compound & space group & theory & DOS near EF (about ±0.4 eV) [states/eV per atom] \\
\hline
AlIr2Mo12Pt & Pmm2, orthorhombic & vdW-DF2 & 0.910 \\